Cu3 In1 (space group P6₃/mmc, hexagonal), tin substitutional on indium, 1 of 6 replaced | PBEsol | N(E) within ~0.4 eV of E_F 0.314 states/eV per atom
Au1 Ba6 Pd1 Pt2 (space group R3, rhombohedral), neutral palladium on the platinum site (site 1 of 2), 30-atom supercell | HSE06 | N(E) within ~0.4 eV of E_F 0.522 states/eV per atom
Co1 Ir1 Mo2 (space group P4/mmm, tetragonal) | r2SCAN+rVV10 | N(E) within ~0.4 eV of E_F 0.702 states/eV per atom
Cu1 Ni3 (space group I4/mmm, tetragonal) | r2SCAN+rVV10 | N(E) within ~0.4 eV of E_F 1.056 states/eV per atom | DOS spin polarization near E_F -68.34 % | largest local spin magnetic moment μ_spin 0.628 μB
Al2 Cu1 Rh1 (space group Fm-3m, cubic), neutral vacant aluminum site, 32-atom supercell | PBEsol | N(E) within ~0.4 eV of E_F 0.366 states/eV per atom
Ag1 Ca2 Ga3 Ge4 (space group C222, orthorhombic) | PBEsol | N(E) within ~0.4 eV of E_F 0.318 states/eV per atom
Ge1 Nb3 Si2 Zr3 (space group P-62m, hexagonal) | MN15-L | N(E) within ~0.4 eV of E_F 0.612 states/eV per atom
Ba2CoZnN (space group P4/mmm), Ir substituting for Co, 1 in 6 | vdW-DF3-opt2 | N(E) within ~0.4 eV of E_F 0.625 states/eV per atom